Calculated properties

DFT-HSE06 run on Ti3Rh (Cmcm), substitutional Nb impurity at the Ti site (Nb_Ti) (site 1 of 2), substitution level 1/24 (remark: doubtful: it includes the strain energy of another functional's geometry) finished: substitution energy = 0.19 eV
r2SCAN+D3(BJ) run on Nb2GaC MAX phase (P6_3/mmc), substitutional Al impurity at the Ga site (Al_Ga), substitution level 1/8 finished: substitution energy = 0.12 eV
DFT-HSE06 run on TaW5Mo2 (I4/mmm), neutral W-on-Mo antisite defect (W_Mo), 32 atoms per supercell, pure elements as reference (remark: doubtful: it includes the strain energy of another functional's geometry) finished: formation energy = -0.02 eV
DFT-PBEsol run on Ta5WRu4 (110) surface (P4/mmm), film thickness 9.0 Å finished: work function = 4.72 eV
DFT-r2SCAN run on TaNbMoRh (F-43m), substitutional Au impurity at the Rh site (Au_Rh), substitution level 1/8 finished: density of states within about 0.4 eV of the Fermi level = 0.845 states/eV per atom
GAM run on CaF2 (P42/mnm) finished: elastic constant C44 = 25.95 GPa, Poisson's ratio (Hill average) = 0.336; vs expt.: CaF2 (Fm-3m): Poisson's ratio = 0.28 (polycrystal, hot forged)
rev-vdW-DF2 run on NaH2I (P21/m), sheet, 2 layers finished: electron affinity = 1.63 eV
DFT-HSE06 run on Sr2Ga3 (Fdd2), Sn substituting for Ga (10-fold site), 1 in 18 finished: density of states within about 0.4 eV of the Fermi level = 0.386 states/eV per atom
DFT-HSE06 run on ZnAl2GeN4 (I-42m), substitutional P impurity at the N site (P_N), substitution level 1/20 (remark: doubtful: the cell isn't fully relaxed) finished: theoretical widest gap near the Fermi level = 3.293 eV, theoretical gap between filled and empty levels = 3.293 eV
LAK run on BaTeO4 (P21/c), (001) surface, 20.3 Å film finished: ionization energy = 5.62 eV
DFT-HSE06 run on SrCuZn2Ga (010) surface (Imm2), film thickness 8.5 Å finished: theoretical band gap = 0.00 eV
r2SCAN-L run on Mg2Pd4In3 (P-3m1) finished: density of states within about 0.4 eV of the Fermi level = 0.371 states/eV per atom